Computed values

Formula; Symmetry; Functional; Remark; Result
ordered Hg0.25Cd0.75Te; P-43m; r2SCAN+rVV10 with HSE06 band edges; -; "p type limit above valence band -0.16 eV; n type limit below conduction band -0.17 eV"
low-temperature monoclinic BiPO4; -; r2SCAN with HSE06 band edges; -; p type limit above valence band 1.56 eV
1T-HfSe2; P-3m1; r2SCAN+rVV10 with HSE06 band edges; -; "p type limit above valence band -0.20 eV; n type limit below conduction band -1.10 eV"
thortveitite (Sc2Si2O7); C2/m; r2SCAN with HSE06 band edges; only lower bounds; "p type limit above valence band 1.57 eV; n type limit below conduction band 0.45 eV"
CuY3O6; P-1; r2SCAN with HSE06 band edges; only lower bounds; "p type limit above valence band 0.53 eV; n type limit below conduction band -0.10 eV"
TbLiSe2; R-3m; r2SCAN with HSE06 band edges; -; "p type limit above valence band 0.51 eV; n type limit below conduction band -0.42 eV"
Dy2OS2; P21/c; r2SCAN with HSE06 band edges; -; "p type limit above valence band 0.13 eV; n type limit below conduction band -0.11 eV"
La2MgPtO6; P21/c; r2SCAN with HSE06 band edges; only lower bounds; "p type limit above valence band 0.23 eV; n type limit below conduction band 1.84 eV"
AuAgBa4O6; Cmcm; r2SCAN with HSE06 band edges; -; "p type limit above valence band -0.24 eV; n type limit below conduction band 0.91 eV"
CsNaTe; P4/nmm; r2SCAN+rVV10 with HSE06 band edges; -; "p type limit above valence band -0.26 eV; n type limit below conduction band -0.41 eV"
Sr4SbAsO; I4mm; r2SCAN+rVV10 with HSE06 band edges; -; "p type limit above valence band -0.35 eV; n type limit below conduction band -0.57 eV"
YBiP2O8; I-4m2; r2SCAN with HSE06 band edges; -; "p type limit above valence band 0.76 eV; n type limit below conduction band 2.50 eV"
PdCuSbS3; P212121; r2SCAN with HSE06 band edges; only lower bounds; "p type limit above valence band -0.48 eV; n type limit below conduction band 0.00 eV"
AgCd2AlTe4; I-42m; r2SCAN+rVV10 with HSE06 band edges; -; "p type limit above valence band 0.38 eV; n type limit below conduction band 0.69 eV"
SrAgP; P63/mmc; r2SCAN with HSE06 band edges; -; "p type limit above valence band -1.42 eV; n type limit below conduction band 0.53 eV"
ordered Hg0.5Zn0.5S; Pmn21; r2SCAN with HSE06 band edges; -; "p type limit above valence band -0.13 eV; n type limit below conduction band -0.15 eV"
Sb2S3; C2/m; r2SCAN+rVV10 with HSE06 band edges; -; "p type limit above valence band 0.59 eV; n type limit below conduction band 0.42 eV"
Be2SnGeP4; I-4; r2SCAN with HSE06 band edges; -; "p type limit above valence band -0.13 eV; n type limit below conduction band 0.08 eV"
ReBa2LiN4; P21/m; r2SCAN with HSE06 band edges; -; "p type limit above valence band 1.01 eV; n type limit below conduction band -1.03 eV"
PtTeSe4; C2/m; r2SCAN+rVV10 with HSE06 band edges; -; p type limit above valence band -0.36 eV
CuC2N3; Cmcm; r2SCAN+rVV10 with HSE06 band edges; -; "p type limit above valence band 0.46 eV; n type limit below conduction band 0.57 eV"
ordered Mg0.75Zn0.25O; Cmmm; r2SCAN with HSE06 band edges; only lower bounds; "p type limit above valence band 0.47 eV; n type limit below conduction band 1.12 eV"
Na2Ge3P3; C2/m; r2SCAN with HSE06 band edges; -; "p type limit above valence band 0.01 eV; n type limit below conduction band 0.41 eV"
AuGeAs; C2; r2SCAN with HSE06 band edges; -; "p type limit above valence band -0.04 eV; n type limit below conduction band -0.37 eV"
C19H9F6O3P; R-3c; r2SCAN+rVV10 with HSE06 band edges; -; p type limit above valence band 0.21 eV
4H-SnS2; -; r2SCAN+rVV10 with HSE06 band edges; -; "p type limit above valence band 0.85 eV; n type limit below conduction band -0.99 eV"
Nb2BaO6; Pbam; r2SCAN with HSE06 band edges; only lower bounds; "p type limit above valence band 1.24 eV; n type limit below conduction band -0.34 eV"
ordered Mg0.5Cd0.5Se; P3m1; r2SCAN+rVV10 with HSE06 band edges; -; "p type limit above valence band -0.06 eV; n type limit below conduction band -0.46 eV"
ordered WSe0.5S1.5; Pm; r2SCAN+rVV10 with HSE06 band edges; -; "p type limit above valence band -1.67 eV; n type limit below conduction band -0.88 eV"
PdSO4; C2/c; r2SCAN with HSE06 band edges; only lower bounds; "p type limit above valence band -0.35 eV; n type limit below conduction band 0.33 eV"
MgGeN2; Cm; r2SCAN with HSE06 band edges; -; "p type limit above valence band 0.87 eV; n type limit below conduction band 0.42 eV"
α-PtO2; P63mc; r2SCAN+rVV10 with HSE06 band edges; only lower bounds; "p type limit above valence band -0.59 eV; n type limit below conduction band -0.42 eV"